PBE predicts that Au$_4$N$_3$Br$_2$Cl in No. 5 (-1.5% uniaxial strain along [100]) has a mean atomic volume of 20.7 Å³ per atom. PBE0 predicts that Ge$_2$N$_2$O in No. 36 has a calculated smallest direct gap of 4.865 eV.